DFT results

wurtzite AlN in P63mc, point defect v_Al^0, 36-atom cell, N-rich by PET-OMat-S (machine-learned potential) => formation enthalpy 6.5 eV
AgCuS in Cmcm, (010) surface, 13.7 Å film by PBE+D3(BJ) => electron affinity 4.3 eV
Si2GeC in P-4m2 by GFN1-xTB (tight binding) => DOS near EF (about ±0.4 eV) 0.112 states/eV per atom, frequency of the highest optical mode at Γ in the computed cell 491.5 cm^-1
Pd3IrCo12 in P-6m2 by DFT (PBEsol) => density 10.88 g cm⁻³, ⟨dNN⟩ 2.455 angstrom, cell parameter a 5.143 angstrom, cell parameter along the c axis 8.121 angstrom, average distance from Ir to its 12 nearest neighbors 2.583 angstrom, average distance from Pd to its 12 nearest neighbors 2.592 angstrom
MgSn3O4 in Pmm2, sheet, 2 layers by r2SCAN+rVV10 (remark: doubtful) => electron affinity 3.8 eV
NbMoS3 in P21/m by rVV10 (remark: doubtful: it includes the strain energy of another functional's geometry) => formation energy from the elements -1.0 eV/atom
P, point defect Sb_P in a sheet, under +0.8% of biaxial strain in its plane, 6.25% Sb by r2SCAN meta-GGA (remark: doubtful) => electron affinity 4.0 eV
Cd3SSeTe in P3m1, I substituting for S (site 1 of 2), 25% I by DFT (PBE) => theoretical electronic gap between occupied and empty levels 0.000 eV
Ti3Ta3C4N2 in P4mm, point defect v_N^0 (next to 2 Ta and 4 Ti), 48-atom cell by DFT (PBE) => mean outward relaxation of the nearest neighbours around the defect 0.083 angstrom, maximum atomic displacement in the host lattice 0.104 angstrom
NbReSi in P31m, point defect Ge_Si (6-fold site), 1 in 9 by DFT (PBE) => cell parameter a 6.781 angstrom, cell parameter along the c axis 3.444 angstrom, average nearest-neighbor distance at the 6-coordinate dopant site 2.581 angstrom, relative change in volume per atom 1.390 %
FeCoNi in I4mm, Pt substituting for Co, 1 in 9 by revPBE => DOS near EF (about ±0.4 eV) 1.004 states/eV per atom, spin polarisation in the vicinity of the Fermi level -58.73 %, net spin magnetisation per cell 42.92 μ_B, largest on-site spin moment 2.612 μ_B
(001) scheelite LaNbO4 surface, 5.8 Å film by optB88-vdW => electron affinity 2.6 eV
Ag2Cd in Immm by DFT (PBE) => mean atomic volume 19 Å3/atom
(100) CdAl2 surface in Immm, 13.0 Å film by DFT-LDA (remark: doubtful) => DOS near EF (about ±0.2 eV) 0.376 states/eV per atom
(110) D03 Fe3Al surface, 8.1 Å film by EAM (force field) => surface energy σ 1.5 J m⁻²
(001) MnP-type CoAs surface, 11.7 Å film by DFT-LDA => total magnetic moment per atom 0.0 μB per atom